First-principles data

crystal; symmetry; case; method; remark; result
YScTi2O7; C2; -2% uniaxial strain along [100]; DFT-PBEsol; doubtful; effective mass of electrons 3.74 m₀
Co2PdPtNi2; P3m1; -1.6% uniaxial strain along [0001]; DFT-PBEsol; -; strain averaged over the two transverse directions 0.404 %
Ni₂Pd₂Pt₃; R3m, rhombohedral; -; MACE-MPA-0 (machine-learned potential); -; bulk modulus 206 GPa
GaInSe₂; P3m1, trigonal; +3% axial strain along [112̄0] at fixed cross-section; PBEsol+D3(BJ); doubtful: the gap is so narrow that the bands may be crossed or inverted; calculated lowest direct bandgap 0.096 eV
V3Mn; Cmmm; +1.2% uniaxial strain along [001]; PBE+rVV10L; -; "near-Fermi-level density of states (DOS, window half-width ≈ 0.2 eV) 0.984 states/eV per atom; strain-induced change in total energy 1.129 meV atom⁻¹; applied uniaxial stress (σ > 0 for tension) 2.394 GPa"
BaNi2As2; C2/m; -; PET-OMAD-S (machine-learned potential); -; volume 19.4 Å^3/atom
indium monoselenide; -; 2D sheet; SCAN; -; valence band maximum below the vacuum level 6.20 eV
TaMoCo6; P-6m2; at 2.5 GPa; PW91; -; near-Fermi-level density of states (DOS, window half-width ≈ 0.2 eV) 0.944 states/eV per atom